melt-quenched amorphous InGaZnO4 (quench rate 3 K/ps), Ga atom (bonded to 6 O; 4.00 Å from the defect) at an O vacancy (charge +2; the missing O was bonded to 2 In, 1 Ga and 1 Zn; nearest metals In at 2.0 Å, Zn at 2.1 Å, Ga at 2.3 Å, In at 2.8 Å and In at 2.8 Å) by LAK on r²SCAN geometries (remark: such values missed their lab check; a learned potential made the glass; includes a lasting rearrangement of the glass) -> ⁷¹Ga NMR quadrupolar coupling parameter C_Q -14.2 MHz